First-principles data

We ran r2SCAN+rVV10 on CrHfNSe2 [R-3m] (remark: the magnetic order is undecided) and found that its magnetic moment per atom is 0.60 Bohr magnetons per atom.
When Lu1 Os1 Pd1 [P1, triclinic] is calculated with r2SCAN meta-GGA, the magnetic moment per atom is 0.00 Bohr magnetons per atom.
We ran r2SCAN meta-GGA on Hf4 La3 N3 [P-3, trigonal] (remark: the magnetic order is undecided) and found that its magnetic moment per atom is 0.02 Bohr magnetons per atom.
When Zr2Mn3Ge [P63/mmc] is calculated with r2SCAN meta-GGA, the magnetic moment per atom is 0.00 Bohr magnetons per atom.
We ran r2SCAN meta-GGA on NaRaP [P-62m] and found that its magnetic moment per atom is 0.00 Bohr magnetons per atom.
When Ge1 K3 Ni3 O17 Ta3 [P3m1, trigonal] is calculated with r2SCAN meta-GGA, the magnetic moment per atom is 0.00 Bohr magnetons per atom.
We ran r2SCAN meta-GGA on Ca1 O3 Zn2 [Cc, monoclinic] and found that its magnetic moment per atom is 0.00 Bohr magnetons per atom.
When In4 Te9 Zn3 [C2, monoclinic] is calculated with r2SCAN+rVV10, the magnetic moment per atom is 0.00 Bohr magnetons per atom.
We ran r2SCAN meta-GGA on C2 Fe1 V2 [I4/mmm, tetragonal] and found that its magnetic moment per atom is 0.00 Bohr magnetons per atom.
When LaBiRuO5 [P4/nmm] is calculated with r2SCAN+rVV10, the magnetic moment per atom is 0.00 Bohr magnetons per atom.
We ran r2SCAN+rVV10 on La2 O4 Sn1 [P31, trigonal] and found that its magnetic moment per atom is 0.00 Bohr magnetons per atom.
We ran r2SCAN meta-GGA on Co1 Fe3 Ge4 Y2 [P-4m2, tetragonal] and found that its magnetic moment per atom is 0.96 Bohr magnetons per atom.